Calculated properties

GGA-PBEsol predicts that CoCuAgAl3 in I4/mmm has a V/N of 13.3 A^3/atom. HSE06+BSE gives monoclinic FeAsO₄ in C2, No. 5 a binding energy of the lowest zero-momentum exciton of 1.474 eV, a photon energy of the first optically allowed exciton resonance of 3.285 eV and a n(589 nm) with excitonic effects of 1.815.